{"formula": "ZB InP", "case": "Mn on the In site, charge -1, spin 5/2, about Td symmetry, nucleus: In with 4 P at 2.54 to 2.57 Å, 4.14 Å from the atom with the most spin, mean of 12 alike", "xc": "PBEsol on HSE06 geometries", "remark": "the isotropic part lacks core polarization", "isotropic part of the ¹¹⁵In hyperfine interaction [MHz]": 28.0, "anisotropic ¹¹⁵In hyperfine interaction constant b (A∥ = a + 2b) [MHz]": 0.97}
{"formula": "β-Ga2O3", "case": "In–vacancy complex (In_Ga–V_Ga), charge -1, spin 1, on the Ga site with 4 O at a mean 1.84 Å and the Ga site with 6 O at a mean 2.00 Å, about Cs symmetry, nucleus: In with 6 O at 2.08 to 2.23 Å, part of the defect, 3.51 Å from the atom with the most spin", "xc": "r2SCAN on HSE06 geometries", "remark": "the isotropic part lacks core polarization", "isotropic part of the ¹¹⁵In hyperfine interaction [MHz]": -0.57, "anisotropic ¹¹⁵In hyperfine interaction constant b (A∥ = a + 2b) [MHz]": 0.16}
{"formula": "bixbyite In2O3", "case": "C–Sn complex (C_O–Sn_In), charge 0, spin 1/2, on the In site with 6 O at a mean 2.18 Å, about C1 symmetry, nucleus: In with 1 C at 2.15 Å and 5 O at 2.19 to 2.29 Å, 2.15 Å from the atom with the most spin", "xc": "DD-PBE0 on HSE06 geometries", "remark": "the isotropic part lacks core polarization", "isotropic part of the ¹¹⁵In hyperfine interaction [MHz]": -151, "anisotropic ¹¹⁵In hyperfine interaction constant b (A∥ = a + 2b) [MHz]": 6.47}
{"formula": "monoclinic HfO2", "case": "F–In complex (F_O–In_Hf), charge -1, spin 1/2, on the O site with 3 Hf at a mean 2.08 Å, about C1 symmetry, nucleus: In with 6 O at 2.16 to 2.41 Å and 1 F at 2.28 Å, part of the defect and with the most spin", "xc": "PBEsol on HSE06 geometries", "remark": "this charge is never the stable one; the isotropic part lacks core polarization", "isotropic part of the ¹¹⁵In hyperfine interaction [MHz]": 11201, "anisotropic ¹¹⁵In hyperfine interaction constant b (A∥ = a + 2b) [MHz]": 9.77}
{"formula": "indium gallium zinc oxide InGaZnO4", "sg": "P2/m", "case": "Tc on the Ga site, Ga and Zn ordered in rows, charge +1, spin 3/2, about Cs symmetry, nucleus: In with 6 O at 2.13 to 2.23 Å, 3.66 Å from the atom with the most spin, mean of 2 alike", "xc": "PBEsol on HSE06 geometries", "remark": "the isotropic part lacks core polarization", "isotropic part of the ¹¹⁵In hyperfine interaction [MHz]": 39.8, "anisotropic ¹¹⁵In hyperfine interaction constant b (A∥ = a + 2b) [MHz]": 1.61}